crystal  symmetry  system  theory  result  observed
Ca3Ni8In  R3m, No. 160  at a pressure of 5 GPa  DFT-r2SCAN  dilatation ΔV/V -3.934 %  -
Y2OsPt3Si4  P-4m2, No. 115  -  SevenNet-l3i5 (machine-learned potential)  cell volume per atom 17 A^3/atom  -
In2Ga4Te5Se  Cm, No. 8  -  r²SCAN0  calculated electronic band gap 2.3 eV  -
alpha-Fe  -  -  DFT-PBEsol  D(E) averaged from about 0.2 eV below to about 0.2 eV above EF 0.954 states/eV per atom; Fermi-surface average of vF 4.169 10⁵ m/s; spin polarisation of the electronic states near the Fermi level 43.90 %; Hill shear modulus 104.7 GPa; E_Hill 272.1 GPa; elastic stiffness c11 330.0 GPa  shear modulus 82 GPa (α bcc), Young's modulus 206 GPa (ferrite), C11 237 GPa (bcc, 250 K)